monoclinic InCrAu2O4 in C2/m, monoclinic
functional: HSE
remark: not the ground state
largest spin moment on one atom: 2.909 μB

hexagonal Ga2Ag3Dy in P6/mmm, hexagonal, with the lattice vectors of DyCu3Ga2
functional: PBEsol+SOC
largest spin moment on one atom: 4.530 μB
largest orbital moment on one atom, in size: 2.587 μB

trigonal MnZn2I6 in P-31m, trigonal
functional: r2SCAN+rVV10
largest spin moment on one atom: 4.607 μB

InMnVF6 in P312
functional: PBEsol+SOC
largest spin moment on one atom: 4.523 μB
largest orbital moment on one atom, in size: 0.115 μB

rhombohedral EuOH in R-3m, rhombohedral, under biaxial strain of -1.5% in the (0001) plane
functional: r²SCAN
largest spin moment on one atom: 6.065 μB
energy relative to the unstrained cell: 4.553 meV/atom
mean in-plane stress, positive in tension: -3.699 GPa

GdTaO4 in P2/c, +2% biaxial strain in the (001) plane
functional: r2SCAN0
largest spin moment on one atom: 6.960 μB
energy relative to the unstrained cell: 8.390 meV/atom
mean in-plane stress, positive in tension: 5.149 GPa

monoclinic VCsTe2 in C2/c, monoclinic
functional: HSE
largest spin moment on one atom: 2.148 μB

cubic AlNiCrTi in F-43m, cubic
functional: HSE03
largest spin moment on one atom: 3.718 μB